Computed values

Compound	Space group	Theory	Bulk elastic modulus [GPa]
ordered Cd0.2Hg0.2Zn0.6Te	R3m, no. 160	Stillinger-Weber (force field)	49
Sr4RhAg3	R-3m, no. 166	PBEsol	38
AlFeO3	R-3c	rigid-ion Morse (force field)	204
Ag2SiSe3	Cc, no. 9	PET-OMat-S+D3(BJ) (machine-learned potential)	40